According to DFT (PBEsol), layered hexagonal phase of Al0.67Sc0.33N with an indium cation fraction of 16.7%, constrained to stay flat (stress-free, one quasi-random Al24Sc16In8N48 cell) (remark: not checked against measurements) has an energy relative to the wurtzite phase of 93.3 meV per formula unit.

According to r²SCAN+rVV10, hydroxylated α-Al2O3(0001) (15.3 bridging OH per nm²) with adsorbed CF3COOH (coverage 0.73 per nm², intact) (remark: partly dissociated, with a bond stretched by over 18%) has a surface deformation energy of 0.29 eV, a molecular deformation energy on adsorption of 0.84 eV, an E_int between the deformed adsorbate and surface of -2.31 eV and a non-local dispersion part of the adsorption energy of -0.21 eV.